Crystal  Case  Method  Remark  Result
amorphous In-Ga-Zn oxide (In:Ga:Zn = 1:1:4)  O atom (of a hydroxyl; neighbours Ga at 1.92 Å (which has 5 O), Zn at 2.00 Å (4 O), In at 2.35 Å (6 O); H at 1.008 Å; 1.01 Å from the defect) at interstitial H (charge +1; as a hydroxyl; nearest metals Zn at 2.4 Å, Ga at 2.4 Å, Zn at 2.6 Å, In at 2.7 Å and Ga at 2.8 Å), 1 eV broadening, energy scale calibrated to ZnO's measured peak  r²SCAN with half a core hole  such values missed their lab check; a learned potential made the glass; includes a lasting rearrangement of the glass  rising-edge energy at 0.25 Mb in the O K-edge absorption spectrum 534.07 eV; E_centroid (O K-edge XAS, 528–548 eV) 540.29 eV; position of the 1st of 3 absorption peaks at the O K edge 537.1 eV; O K-edge XAS peak position (peak 2 of 3) 540.3 eV; energy position of peak 3 of 3 in the O K-edge absorption spectrum 546.2 eV
amorphous phase of In-Ga-Zn-O with 3:1:1 cation stoichiometry  O atom (neighbours In at 2.14 Å (which has 5 O), In at 2.32 Å (6 O), In at 2.34 Å (6 O), In at 2.41 Å (6 O)), defect-free, quenched sample 6, 1 eV broadening, energy scale calibrated to ZnO's measured peak  r²SCAN with a full core hole  such values missed their lab check; a learned potential made the glass  rising-edge energy at 0.25 Mb in the O K-edge absorption spectrum 530.89 eV; E_centroid (O K-edge XAS, 528–548 eV) 537.84 eV; position of the 1st of 2 absorption peaks at the O K edge 533.5 eV; O K-edge XAS peak position (peak 2 of 2) 538.6 eV